DFT results

## HfSnS2Se2 [P3m1], Cl substituting for Se (site 2 of 4), substituted fraction x = 1/16
r2SCAN+D3(BJ) results
remark: doubtful
unit cell dimension c: 24.28 Å

## rhombohedral graphite (C) [R-3m]
r2SCAN+rVV10 results
remark: doubtful: the k-mesh, or the interpolation on it, may be too coarse
unit cell dimension c: 9.974 Å
experimental value: a = 2.46, c = 10.06 Å (graphite, rhombohedral)